DFT results

Crystal  Case  Theory  Remark  BE(Ir 4f7/2) relative to the Fermi edge with single-line experimental calibration [eV]  Ir 4f7/2 BE shift from the substrate signal [eV]
Ir(111)-(2×2) with 0.25 ML of O in fcc sites  surface Ir atom (bonded to 9 Ir, and to C of the adsorbate; 1.1 Å below the adsorbate-free surface's top heavy atom) beside intact adsorbed acetylacetone (enol), coverage 0.98 per nm²  RPBE ΔSCF on r²SCAN+rVV10 geometries  its lab check passed, but had no case like this; a bond of the surface opens  60.44  -0.36